Calculated properties

When BaFe2S3 in Cmcm (-0.75% uniaxial strain along [100]) is calculated with DFT (PBE) (remark: doubtful), the longest distance from Fe to its first shell of neighbours is 2.174 Å and the mean transverse strain is 0.218 %.
When CuPt2FeO4 in C2/m, No. 12 (+3% biaxial strain parallel to (010)) is calculated with DFT (PBE), the longest distance from Fe to its first shell of neighbours is 1.991 Å and the strain normal to the (010) plane is -1.987 %.
When Fe2Co3Ni3 in Pmmm, No. 47 (uniaxial strain ∥ [100]: -1.2%) is calculated with DFT (PBE), the longest distance from Fe to its first shell of neighbours is 2.523 Å and the mean transverse strain is 0.496 %.
We ran DFT (PBE) on NiFe in C2/m (-0.75% biaxial strain in the (100) plane) and found that its longest distance from Fe to its first shell of neighbours is 2.586 Å and its strain normal to the (100) plane is 0.468 %.
When Fe3PtPdNi in Amm2 (-0.8% uniaxial strain along [100]) is calculated with DFT (PBE), the longest distance from Fe to its first shell of neighbours is 2.829 Å and the mean transverse strain is 0.207 %.
When MnFe4Co3 in Cmm2, No. 35 (-0.75% biaxial strain parallel to (001)) is calculated with DFT (PBE), the longest distance from Fe to its first shell of neighbours is 2.476 Å and the strain normal to the (001) plane is 0.525 %.
When Fe3Ni4Hg in Pmmm, No. 47 (+0.8% biaxial strain parallel to (001)) is calculated with DFT (PBE), the longest distance from Fe to its first shell of neighbours is 2.745 Å and the strain normal to the (001) plane is -1.092 %.
When RuFeTe4 in P2/m (+1% uniaxial strain along [010]) is calculated with DFT-LDA, the longest distance from Fe to its first shell of neighbours is 2.542 Å and the mean transverse strain is -0.253 %.
We ran DFT (PBEsol) on FeCoB2 in P2_1/m, No. 11 (-1.2% biaxial strain parallel to (010)) and found that its longest distance from Fe to its first shell of neighbours is 2.108 Å and its strain normal to the (010) plane is 1.319 %.
When FePt2Ni in Pmmm, No. 47 (uniaxial strain ∥ [001]: -2.4%) is calculated with DFT (PBEsol), the longest distance from Fe to its first shell of neighbours is 2.678 Å and the mean transverse strain is 0.715 %.
We ran DFT (PBEsol) on FeCo3 in Cmmm, No. 65 (uniaxial strain ∥ [001]: +2.25%) and found that its longest distance from Fe to its first shell of neighbours is 2.537 Å and its mean transverse strain is -0.682 %.
When Ca2FeSbO6 in P2_1/m, No. 11 (at 1.5 GPa) is calculated with DFT (PBE) (remark: not the ground state), the longest distance from Fe to its first shell of neighbours is 2.116 Å and the change in volume is -1.170 %.